- low-cristobalite SiO<sub>2</sub>(101) (single-silanol coverage: 4.9 nm⁻²), band of the bend of CH bonded to two C and Hf (mixed with the C-C stretch of CH bonded to two C and Hf; the highest in wavenumber of 6 such; 4 modes per cell) at the reacting site before the step O-Hf(C5H5)2Cl* + H2O → O-Hf(C5H5)2(OH)* + HCl (earlier: HfCp2Cl2 binds at O-H and loses Cl as HCl), 1.6 nm² surface cell: PBEsol (remark: not checked against measurements) infrared intensity (per cell, field normal to the surface) 3.3 km/mol